DFT results

compound & symmetry & method & result \\
\hline
Sc$_{4}$GeTe$_{3}$ & Cmmm & DFT (r2SCAN) & mean linear thermal expansion at 300 K 12.6 ppm/K; mean linear thermal expansion from 300 to 1000 K 13.3 ppm/K; fully quasi harmonic thermal expansion at 300 K 13.5 ppm/K; electrons part of thermal expansion 0.2 ppm/K; mean Gruneisen parameter at 300 K 1.56; thermal pressure at 300 K 2.5 MPa/K \\
ZnP & Pbca & DFT (r2SCAN) & static dielectric constant 18.9 \\